r2SCAN+rVV10 gives a shorted capacitor of polar (Pca21) Hf0.5Zr0.5O2 (001) between Mo(110) electrodes (8 cation planes thick, ordered alloy, bcc Mo strained to fit the film, abrupt single-domain model, polarization counted from cubic fluorite, with V in place of all the outermost cations and 1/2 O added for each outermost cation at its top interface, polarized away from the top interface) (remark: not checked against measurements) an out-of-plane zero-field polarization of the structure in the film's middle (counted from cubic fluorite) of 48.2 μC/cm², an out-of-plane strain in the film's middle (relative to the bulk at the same in-plane lattice) of 0.1 % and a mean out-of-plane polar cation-anion offset in the bulk of 0.29 Å.